First-principles data

compound & space group & case & theory & remark & formation energy E$_{f}$ [eV] \\
\hline
SnSTe & Imma, #74 & neutral tin vacancy (6-fold site), pure-element reservoirs, 36-atom supercell & WC & doubtful: it includes the strain energy of another functional's geometry & 2.45 \\
PtNi$_{4}$CuAl$_{6}$ & P4mm, #99 & neutral aluminum vacancy (next to 6 Al, 2 Cu and 6 Ni), pure-element reservoirs, 24-atom supercell & MACE-MPA-0 (machine-learned potential) & - & 1.98 \\